Simulation summary

HSE run on Sc4PdNi2Cu intermetallic (R-3m), under biaxial strain of +1% in the (10-10) plane, other dimensions fixed finished: calculated band gap = 0.0 eV
r²SCAN run on ordered Sc0.5In0.5N (C2/m) (remark: doubtful) finished: harmonic mean of the directional hole effective masses = 0.612 m0